Simulation summary

* amorphous HfO2 with 6.7 OH per nm², carrying the product of Ru(chd)(CO)3 → Ru(chd)(CO)2* + CO, H2 adsorbed, 1.19 nm² cell: transition-state theory on ωB97M-V//r2SCAN+rVV10 (remark: not checked against measurements; one patch of a glass that a learned potential made) activation energy for molecular desorption from the Arrhenius equation at 250 °C 0.02 eV, log10 k_des (k_des in s⁻¹) for desorption of the intact molecule at 150 °C 12.8, log10 k_des (k_des in s⁻¹) for desorption of the intact molecule at 250 °C 12.9, log10 k_des (k_des in s⁻¹) for desorption of the intact molecule at 350 °C 12.9, log10 k_des (k_des in s⁻¹) for desorption of the intact molecule at 450 °C 12.9